First-principles data

According to ωB97M-V//r²SCAN+rVV10, AlCl3 adsorbed on bare amorphous Al2O3 (coverage 0.90 per nm², intact) (remark: not checked against measurements; partly dissociated, with a bond stretched by over 18%; one small patch, and a learned potential made the glass; counts from the monomer, though the vapour can be largely dimers; a bond of the surface opens) has an adsorption energy, defined as E(adsorbate/surface) − E(surface) − E(free adsorbate) of -3.52 eV.
According to r²SCAN+rVV10, HNMe2 adsorbed on amorphous SiO2 with 2.1 OSiMe3 and 2.1 OH per nm² (undissociated, 0.69 molecules/nm²) (remark: not checked against measurements; distant slab atoms move, so it may depend on the cell's size; one small patch, and a learned potential made the glass; the surface is metastable, as it has a lower form) has an adsorption energy, defined as E(adsorbate/surface) − E(surface) − E(free adsorbate) of -0.90 eV.
According to RPA+rSE@PBEsol//r²SCAN+rVV10, RuCp2 adsorbed on aminated monoclinic HfO2(001), with 3.8 bridging NH2 and 3.8 bridging OH per nm² (coverage 0.95 per nm², intact) (remark: not checked against measurements; the surface is metastable, as it has a lower form) has an adsorption energy, defined as E(adsorbate/surface) − E(surface) − E(free adsorbate) of -0.64 eV.
At the RPBE-D3//r²SCAN+rVV10 level, Ta(NtBu)(NEt2)3 adsorbed on Si(100)-(2×1), with one OH and one H on each dimer, and every OH on the same side of the row (undissociated, 0.42 molecules/nm²) (remark: not checked against measurements; at best metastable, as a reacted form is lower in r2SCAN+rVV10) shows an adsorption energy, defined as E(adsorbate/surface) − E(surface) − E(free adsorbate) of -0.96 eV.